HSE gives Ta_Hf-N_O in ordered Hf0.5Zr0.5O2 (Pc) (polar orthorhombic phase, Hf and Zr in alternate (001) planes, charge -1, spin 1/2, on the O site with 2 Hf and 2 Zr at a mean 2.19 Å, about C1 symmetry, nucleus: Zr with 7 O at 2.04 to 2.25 Å, 3.46 Å from the atom with the most spin) (remark: not checked against measurements) a quadrupolar coupling constant of ⁹¹Zr of -17.2 MHz and a η_EFG of 0.88.

PBEsol on HSE06 geometries predicts that V_O-P_Si in zircon (ZrSiO4) (charge 0, spin 1/2, about Cs symmetry, nucleus: Zr with 7 O at 2.15 to 2.29 Å, with the most spin) (remark: not checked against measurements) has a quadrupolar coupling constant of ⁹¹Zr of 14.2 MHz.

PBEsol on HSE06 geometries predicts that V_O-Nb_Zr in monoclinic zirconia (charge 0, spin 1/2, on the O site with 4 Zr at a mean 2.21 Å, about C1 symmetry, nucleus: Zr with 6 O at 2.07 to 2.22 Å, 3.39 Å from the atom with the most spin) (remark: not checked against measurements) has a quadrupolar coupling constant of ⁹¹Zr of -42.0 MHz.